First-principles data

Calculations on Sc4Ni2RhAu [R-3m] with r²SCAN yield a mean Bader effective charge Q$_{B}$ of Sc of 1.56 e, a mean Bader effective charge Q$_{B}$ of Ni of -1.22 e, a mean Bader effective charge Q$_{B}$ of Rh of -1.93 e and a mean Bader effective charge Q$_{B}$ of Au of -1.86 e.